Calculated properties

MACE-MPA-0 (machine-learned potential) predicts that W<sub>5</sub>Nb<sub>2</sub>Al (Pm) has an elastic Debye temperature θ<sub>D</sub> of 332.8 K.
PBEsol predicts that Bi<sub>2</sub>CdSrK<sub>2</sub> (P-4m2) has an elastic Debye temperature θ<sub>D</sub> of 138.0 K.
r2SCAN predicts that WTa<sub>3</sub> (P4/mmm) has an elastic Debye temperature θ<sub>D</sub> of 267.4 K.
PET-OMat-S (machine-learned potential) predicts that AlHg<sub>2</sub>AgS<sub>4</sub> (Ama2) has an elastic Debye temperature θ<sub>D</sub> of 159.5 K.